DFT results

MgMnSiO4 (Pnma) by r2SCAN+U => shear modulus of elasticity 63 GPa, Young's modulus E 162 GPa